* Nb₂Ag (Fmmm, orthorhombic): r²SCAN mean atomic volume 17.6 A^3/atom
* C₂₀H₂₀Br₄O₈ (P1̄, triclinic): r²SCAN+rVV10 Br 4p PDOS per atom integrated over occupied states 5.1, Br 4p-band center vs. VBM (occupied states) -1.88 eV
* Rh3SnB (P4/mbm): r²SCAN worst-axis ρ0λ 114 ×10⁻¹⁶ Ω m²
* YCd₂ (P6/mmm, hexagonal): r²SCAN reflectivity (450 nm) 41 %, reflectivity (550 nm) 44 %, reflectivity (633 nm) 57 %, reflectivity (650 nm) 58 %
* C₁₅H₁₆AlN₃O (P1̄, triclinic): r²SCAN+rVV10 shifted to the HSE06 gap static refractive index n(0) 1.86, electronic contribution to the dielectric constant 3.47, index of refraction at 589 nm 1.97, static electronic birefringence 0.552, birefringence at a wavelength of 589 nm 0.716, Abbe number 8.8
* Fe₄GeO₈ (C2/m, monoclinic): r²SCAN+U shifted to the HSE06 gap photon energy at which the direct absorption coefficient reaches 1 μm⁻¹ 3.64 eV, calculated onset energy in excess of the band gap Eg 0.10 eV, photon energy at which the direct absorption coefficient reaches 10 μm⁻¹ 3.85 eV, direct-transition absorption coefficient α(589 nm) 0.00 per μm, photovoltaic efficiency limit of a 0.5 μm film from direct optical transitions 0.7 %
* Rb3Ce2MnS6 (C2/m): HSE calculated min. direct gap 0.47 eV
* VS₂Br₂ (P1̄, triclinic): r²SCAN+rVV10 zz component of the V electric-field-gradient tensor in its principal axis system 5.26 ×10²¹ V/m², V quadrupolar asymmetry parameter ηQ 0.07, magnitude of CQ(V) 6.61 MHz, highest nuclear quadrupole resonance frequency of vanadium 1.42 MHz
* Zr₃RuIr₂Ga₃ (P6̄2m, hexagonal), Ru-99 Moessbauer spectrometry: r²SCAN δ(Ru) relative to metallic Ru -0.39 mm/s, eQV_zz(Ru) 1.24 mm/s, zz component of the Ru electric-field-gradient tensor in its principal axis system 16.0 ×10²¹ V/m², Ru quadrupolar asymmetry parameter ηQ 0.00
* Sr2Rh4GeSb3 (P-4m2): r²SCAN Sb 5s PDOS per atom integrated over occupied states 1.6, centre of gravity of the occupied Sb 5s states with respect to the Fermi energy -10.16 eV, Sb 5p PDOS per atom integrated over occupied states 3.5, centre of gravity of the occupied Sb 5p states with respect to the Fermi energy -3.71 eV
* CuMnSeS (R3m): HSE calculated band gap Eg 0.00 eV
* Na₂TiGeS₅ (Cmc2₁, orthorhombic): r²SCAN a-axis electron effective mass 0.83 m_e, me* along c 9.1 m_e